First-principles data

compound & symmetry & case & method & theoretical bandgap [eV] \\
\hline
Ge$_{2}$Si & I4$_{1}$/amd, no. 141 & - & DFT-PBEsol & 0.41 \\
(11-20)-oriented ZrIrAs surface & P-6m2, no. 187 & film thickness 8.7 Å & DFT-PBEsol & 0.00 \\
(0 1 0)-oriented Cd$_{3}$Se$_{2}$Te surface & Fdd2, no. 43 & film thickness 19.8 Å & mTASK & 2.33 \\
BaMg$_{2}$PtAu & Fmm2, no. 42 & - & DFT-HSE06 & 0.00 \\